Q: What does r2SCAN give for the (111) facet of Nb36IrSi23 in Pmm2, no. 25?
A: The surface energy is 2.4 J/m2.